Calculated properties

crystal	symmetry	functional	density [g/cm³]	energy above competing phases [meV/atom]	cohesive energy [eV/atom]	states at Fermi level [per eV per atom]
As2 Cu4 P2 Ti1	R-3m, no. 166	r²SCAN+rVV10	6.04	44	4.15	0.23